Calculated properties

When Mo substituting for Cr (3-fold site) in Cr23C6 (Fm-3m) (1 in 23) is calculated with r²SCAN+rVV10, the substitution energy E_sub is 0.59 eV.
When C on the N site (next to 3 Ga and 3 In) in Sc3In2GaN6 (P-3m1, trigonal) (1 out of 18) is calculated with r²SCAN+D3(BJ), the substitution energy E_sub is 3.29 eV.
When N on the O site in MgZr3O (Pm-3m, cubic) (1 out of 8) is calculated with MACE-MPA-0 (machine-learned potential), the substitution energy E_sub is 1.96 eV.
When Ti on the Hf site in Be17Hf2 (R-3m, rhombohedral) (1 out of 4) is calculated with rVV10, the substitution energy E_sub is 0.32 eV.